Formula; Symmetry; Case; Functional; Remark; Harm. freq. [cm^-1]
H-passivated Ge(100)-2×1 surface made up of H–Ge–Ge–H dimers; -; gain peak (mostly the antisymmetric N-C stretch of CH3 bonded to N) in the infrared difference spectrum (after less before, reacting groups only, field normal to the surface, 20 cm-1 line width) of the step Ge-H* + Hf(NMe2)4 → Ge-Hf(NMe2)3* + HNMe2, A_cell = 1.3 nm²; r2SCAN+rVV10; the product may have lower forms; 1181
amorphous SiO2 surface with 4.1 OH groups per nm²; -; "band of the Si-O stretch of OH bonded to Si (mixed with the bend of OH bonded to Si; motion of the slab's own bonds; one mode per cell) at the reacting site after the step O-H* + SiH2I2 → O-SiH2I* + HI, A_cell = 1.5 nm²"; rev-vdW-DF2; "such values missed their lab check in r2SCAN+rVV10; one small patch, and a learned potential made the glass; the product may have lower forms"; 883
4H-SiC; -; Mg_{Si}-As_{Si} pair, 4H polytype, charge +1, Cs symmetry, local vibrational mode: the 2nd highest of 4, mostly of atoms other than the defect's Mg, in a phonon gap; RPBE at r2SCAN's lattice; its lab check passed, but had no case like this; 668
beta-Si3N4; P6_3/m, hexagonal; H_{i}-C_{Si} pair, charge -3, C1 symmetry, local vibrational mode: the 3rd highest of 3 found about its light atoms, a bend or wag of H across its bond to C; PBEsol at r2SCAN's lattice; further local modes may be missing; 1205